DFT results

| compound | case | theory | remark | transition-state energy (relative to the separated reactants) [eV] | activation barrier (from the adsorbed state) [eV] | shift of the transition-state energy by the inhibitor (inhibited less uninhibited surface, each at its best site) [eV] | reaction energy (from the separated reactants to the adsorbed products) [eV] | reaction energy (from the separated reactants to the separated products) [eV] |
|---|---|---|---|---|---|---|---|---|
| a-SiO$_{2}$ with an OH site density of 4.1 sites/nm² | reaction O-H* + HfCl4 → O-HfCl3* + HCl at a full inhibitor layer of tris(dimethylamino)(methyl)silane (bound by SiMe(NMe2)3 + H* → SiC5H15N2* + C2H7N; 1.4 per nm²), 1.45 nm² cell | ωB97M-V//r2SCAN+rVV10 | not checked against measurements; one patch of a glass that a learned potential made; the slab has a lower form | -0.24 | 0.71 | 0.48 | -0.23 | 0.08 |